Y₄TeS₂ in R3̄m, no. 166 by r2SCAN+rVV10, for the best-conducting or the mean polarisation (remark: above a zero of ε1 at 0.20 eV that is too damped to count) -> lowest plasmon energy ħω_p (highest-conductivity or averaged polarization) 16.11 eV